[rev-vdW-DF2] bare molybdenum (110) substrate, band of the bend of SiH bonded to three Mo (the lower in wavenumber of 2 such; 2 modes per cell) at the reacting site after the step Si2H6 → SiH3* + SiH3*, 1.1 nm² cell (remark: not checked against measurements; the product may have lower forms): IR intensity per cell with the field normal to the surface = 0.1 km/mol
[r²SCAN] wurtzite BeO, boron interstitial, charge +3: shortest B–O interatomic distance = 1.46 Å, spring constant for stretching between boron and the closest oxygen atom = 12.3 eV/Å², separation of boron from its 2nd nearest neighbouring oxygen atom = 1.48 Å, radial B–O force constant kr (2nd closest neighbouring O atom) = 9.9 eV/Å², 3rd shortest B–O interatomic distance = 1.53 Å, k_stretch(B–O) for the 3rd nearest O = 5.9 eV/Å²
[HSE06 at r2SCAN's lattice] GaN, oxygen interstitial, charge -2, C3v symmetry, local vibrational mode: the 2nd highest of 3 found about its light atoms, in a phonon gap (remark: its lab check passed, but had no case like this): harmonic vibrational wavenumber = 435 cm⁻¹
[r²SCAN] a-GaZnO (Ga:Zn = 5:1), O atom (bonded to 3 Ga; 2.32 Å from the defect) at an O vacancy (charge +2; the missing O was bonded to 4 Ga; nearest metals Ga at 2.0 Å, Ga at 2.1 Å, Ga at 2.3 Å, Ga at 2.4 Å and Ga at 3.6 Å) (remark: such values missed their lab check; a learned potential made the glass): ¹⁷O quadrupolar coupling constant C_Q = 6.59 MHz, asymmetry ηQ of the quadrupole coupling tensor = 0.38
[r2SCAN-D4//ωB97X-D3(BJ)] gas-phase ligand exchange Pt(CH3)3Cp + Zn(C2H5)2 → Pt(C2H5)(CH3)2Cp + Zn(C2H5)(CH3) (remark: not checked against measurements; DFT didn't confirm the whole path; part of the path wasn't followed, so the barrier may be higher): 298 K enthalpy of the transition structure for elementary step 2 of 2 on the singlet PES relative to infinitely separated reactants = 83.8 kJ mol⁻¹
[LC-ωPBE-D3(BJ)/SMD//B3LYP-D4] rupture of the Ti–N bond of Ti(OH)3-NHTi(OH)3 (a molecular model of the oxidised surface of titanium nitride) by the HF2⁻ anion in water, 3 further explicit waters, etchant at 1 mol/L, a path on which the metal first binds the new group (remark: this method missed its lab check; the change with temperature is unreliable; the metal has fewer neighbors than in many solids, so may react far more easily than its film; the metal may hold too few waters; ωB97M-V's barriers on metals are below measured ones; forms with a further bridge, which can be much lower, were left out): log10 k (Eyring, per bond, k in s⁻¹, 80 °C, 1 M etchant) = 9.5
[r²SCAN] RuSi in Pm-3m, cubic, under a constant hydrostatic pressure of 4 GPa, in tension along [111], other stresses relaxed, stress and strain counted from the hydrostatic state (remark: past the first instability in r2SCAN): lateral strain in the [1-10] direction at 25% elongation = -6.3 %, lateral strain in the [1-10] direction at 27.5% elongation = -6.8 %, lateral strain in the [1-10] direction at 30% elongation = -7.3 %, lateral strain in the [1-10] direction at 32.5% elongation = -7.8 %
[DD-r2SCAN] m-HfO2, complex of hafnium-site tin and oxygen-site sulfur, in its lowest form at each charge (remark: not checked against measurements): relaxation volume in charge state 0 = 7.4 Å^3, dE_f/dε for biaxial strain in the (001) plane, tension positive, q = 0 = -220 meV/%, formation energy change per unit tensile strain under [100] uniaxial stress, defect charge 0 = -36 meV/%
[PBEsol on HSE06 geometries] β-Ga2O3 in C2/m, monoclinic, complex of gallium-site lithium and oxygen-site fluorine, charge +1, spin 1, on the Ga site with 4 O at a mean 1.84 Å and the O site with 3 Ga at a mean 1.91 Å, about Cs symmetry, nucleus: Ga with 4 O at 1.82 to 1.89 Å, 1.89 Å from the atom with the most spin, mean of 2 alike: Voronoi spin population of the atom = -0.004 electrons
[r²SCAN] a-GaZnO (Ga:Zn = 2:1), O atom (bonded to 4 Ga; to 3 Ga without the defect; 3.50 Å from the defect) at an O vacancy (charge +2; the missing O was bonded to 3 Ga; nearest metals Ga at 1.9 Å, Ga at 1.9 Å, Ga at 2.1 Å, Ga at 3.2 Å and Zn at 3.5 Å) (remark: not checked against measurements; a learned potential made the glass; includes a lasting rearrangement of the glass; without the cell's charged background, about 0.2 eV higher per unit of positive charge; with the core hole its sign may differ): initial-state chemical shift of the O 1s binding energy from its mean in the defect-free film = 0.81 eV, initial-state O 1s core-level shift (CLS) from the same atom's binding energy in the pristine structure = 0.39 eV
[harmonic transition-state theory on r2SCAN+rVV10//rev-vdW-DF2] the reaction cyclo[CCH2CH2CCHCH2CHCH]* → cyclo[CCCH2CH2CCHCH2CH]* + H* on Ir(100) (remark: the same calculation in rev-vdW-DF2 missed its lab check on barriers): log10(kf/s⁻¹) at 200 °C = 11.1, log10(kf/s⁻¹) at 300 °C = 11.4, log10(kf/s⁻¹) at 400 °C = 11.7, base-10 logarithm of the per-site reverse rate constant in s⁻¹ at 300 °C and unit coverages = 6.7
[r²SCAN] H interstitial near where Al2O3 meets the (0001) face of Al0.25Ga0.75N, 0.9 Å into the Al0.25Ga0.75N from interface 2, the N face, (000-1), of Al0.25Ga0.75N against Al2O3, bonded to 1 N at charge +1, bonded to 2 Al at charge -1, Fermi level at the VBM of Al0.25Ga0.75N, against H2 molecules (remark: one site in one model; its depth differs with its charge; not checked against measurements): E_form(q = -1) = 3.80 eV